Sr2LuNbO6 double perovskite (010) (11.6 Å film) was studied in r2SCAN+D3(BJ), where its calculated bandgap equals 3.33 eV. BaPb2C2O6F2 in R-3m was studied in r2SCAN+rVV10, where its ΔHf equals -2.19 eV per atom.